Calculated properties

the H-decorated V_N near the interface between Al2SiO5 and GaN(0001) (Al2SiO5/GaN interface 1, gallium-polar (0001) orientation of the GaN, 1.5 Å into the GaN) was studied in HSE06 (remark: one site in one model; its depth differs with its charge; this method missed its lab check), where its isotropic 69Ga hyperfine parameter at the most spin-polarized atom in charge state -1 equals 2359.7 MHz.